Crystal & Case & Theory & Remark & Result \\
\hline
the gas-phase dissociative ionization e⁻ + ZnEt(OEt) → ZnEt + OEt⁺ (rearranged) + 2 e⁻ & - & r2SCAN-D4//ωB97X-D3(BJ) & not checked against measurements & 0 K thermochemical threshold energy 9.91 eV \\
2×1-reconstructed clean Si(001) surface at +1.5% biaxial in-plane strain & reaction C (adatom) + Si (top layer) → C (top layer) + Si (adatom) (incorporation of an adatom), 2.44 nm² cell & RPBE//r2SCAN+rVV10 & not checked against measurements; a bare dimer is flat rather than buckled in some state; on this stretched face a flat dimer may be lower & incorporation energy E$_{inc}$, negative for favourable incorporation -0.57 eV \\